Simulation summary

When CH3OH adsorbed on the (211) face of rhodium already covered with 1.7 cyclopentadienyl ligands per square nanometer (slab area 1.78 × 10⁻¹⁴ cm² per cell) is calculated with rev-vdW-DF2 (remark: the search may have missed a lower arrangement of the layer), the d(O_ads–Rh_surf), shortest is 2.34 angstrom, the length of the C–H bond in the adsorbed state is 1.10 angstrom, the length of the C–O bond in the adsorbed state is 1.44 angstrom and the length of the O–H bond in the adsorbed state is 0.99 angstrom.